Formula, Space group, System, Method, Result, observed
SnSi3O8, "C2/m, monoclinic", -, GGA-PBE, lattice constant a 8.652 Å; b 5.700 Å; c lattice constant 4.392 Å; D_calc 5.076 g/cc; mean NN distance 1.815 Å; lattice parameter β (conventional cell) 91.71 deg, -
Al6P3As2Sb, "C2, monoclinic", -, GGA-PBEsol, lattice constant a 12.64 Å; b 5.650 Å; c lattice constant 7.998 Å, -
Li2Ga2Se3S, Cm, -, GGA-PBEsol, lattice constant a 13.43 Å; b 3.942 Å; c lattice constant 6.811 Å; D_calc 3.946 g/cc; mean NN distance 2.362 Å; lattice parameter β (conventional cell) 99.79 deg, -
zincblende mercuric sulfide, -, -, GGA-PBEsol, lattice constant a 5.889 Å; D_calc 7.567 g/cc; mean NN distance 2.550 Å; closest atom–atom distance 2.550 Å, "a = 5.853 Å (metacinnabar), density 7.73 g/cm³ (β (black), powder)"
TiMoN2, "P-6m2, hexagonal", -, GGA-PBE, lattice constant a 2.895 Å; c lattice constant 5.413 Å; D_calc 7.262 g/cc; mean NN distance 2.147 Å; closest atom–atom distance 2.143 Å, -
hexagonal tantalum diboride, -, "zirconium-on-tantalum substitution (Zr(Ta)), biaxial ε_∥ = +0.75% on (0001), doping level 1/8", GGA-PBE, lattice constant a 3.121 Å; c lattice constant 3.337 Å; average nearest-neighbor distance at the 12-coordinate dopant site 2.470 Å; per-atom volume change ΔV/V_0 0.721 %, -
PtPd2Ni, "R3m, rhombohedral", -, GGA-PBEsol, lattice constant a 2.705 Å; c lattice constant 52.10 Å; D_calc 14.08 g/cc; mean NN distance 2.598 Å; mean interatomic distance between platinum and its 12 nearest neighbouring atoms 2.737 Å, -
TiTaO4, "Cmmm, orthorhombic", -, GGA-PBEsol, lattice constant a 6.619 Å; b 6.748 Å; c lattice constant 2.984 Å; D_calc 7.298 g/cc; mean NN distance 1.997 Å; closest atom–atom distance 1.988 Å, -